Computed values

Crystal, Space group, Theory, Result
TlMoO4, P-3m1, DFT (PBEsol), crystallographic density Dx 5.32 g/cm3; formation energy ΔEcp relative to the most competing phases 30 meV/atom
Na4Ag3Al10Si4, I4/mmm, r2SCAN meta-GGA, B0 56 GPa